Computed values

an AlTe3(10-13) slab (P-3m1, #164) was studied in r²SCAN+D4 (remark: perhaps lowered by a distortion), where its surface energy equals 0.18 J/m².
Within r²SCAN, the (10-17) surface of Ti2Mo2Tc2Al (R-3m) is found to have a surface energy of 2.54 J/m².
Within r²SCAN+rVV10, an AgMgGaTe3(010) slab (Cm, #8) is found to have a surface energy of 0.38 J/m².
Within r²SCAN, a Ga5IrSi3O15(001) slab (P2_1/m, #11) is found to have a surface energy of 0.58 J/m².
Within r²SCAN, a CrSi2N4(01-12) slab (R3m, #160) (remark: may be polar) is found to have a surface energy of 2.68 J/m².
The (20-21) surface of Sc7Ta8N16 (P-3m1) was studied in r²SCAN, where its surface energy equals 2.34 J/m².
Within r²SCAN, a potassium heptafluoroniobate(110) slab (P2_1/c, #14) is found to have a surface energy of 0.26 J/m².
Within r²SCAN, the (100) surface of Ca3PI3 (I4132) is found to have a surface energy of 0.29 J/m².
Within r²SCAN, the (111) surface of Zr2TiMoSi2 (P-4m2) is found to have a surface energy of 2.20 J/m².
The (110) surface of Zr3Al (Pm-3n) was studied in r²SCAN, where its surface energy equals 1.84 J/m².
Within r²SCAN, the (100) surface of CsTaO3 (Pbcm) is found to have a surface energy of 0.35 J/m².
Within r²SCAN, a Zr3GeO7(100) slab (C2/c, #15) is found to have a surface energy of 0.05 J/m².